First-principles data

compound  space group  functional  mean density of states in a window of roughly ±0.2 eV centred on E_F [states/eV per atom]  average band velocity magnitude at E_F [10⁵ m/s]  near-E_F spin polarization [%]  largest local spin magnetic moment μ_spin [μ_B]
FeIn  #221  SCAN  0.988  3.580  -80.17  2.617